Computed values

Within r2SCAN, In4PtRuSr2 in #38 is found to have an EFG asymmetry parameter η at the Ru site of 0.45, a principal EFG component Vzz at the Pt site of 16.5 ×10²¹ V/m² and an EFG asymmetry parameter η at the Pt site of 0.29.
Within r2SCAN, GePtTa in #62 is found to have an EFG asymmetry parameter η at the Ge site of 0.18.
Within r2SCAN, Ag6AuPd2 in #136 is found to have an EFG asymmetry parameter η at the Pd site of 0.12, a principal EFG component Vzz at the Au site of 7.25 ×10²¹ V/m² and an EFG asymmetry parameter η at the Au site of 0.10.
Within r²SCAN+rVV10, Rb2Au2PaTe4 in C2/m is found to have an EFG asymmetry parameter η at the Rb site of 0.88, a principal EFG component Vzz at the Au site of 40.9 ×10²¹ V/m² and an EFG asymmetry parameter η at the Au site of 0.29.
Within r2SCAN, IrLa3Mg3Pd2 in #189 is found to have an EFG asymmetry parameter η at the La site of 0.01.
Within r2SCAN, Ag3AsCa3Sb2 in #189 is found to have an EFG asymmetry parameter η at the Ag site of 0.07.
Within r2SCAN, BePtSi in #62 is found to have an EFG asymmetry parameter η at the Si site of 0.44.
Within r2SCAN, RuRhPt6 in P4/mmm is found to have an EFG asymmetry parameter η at the Rh site of 0.25.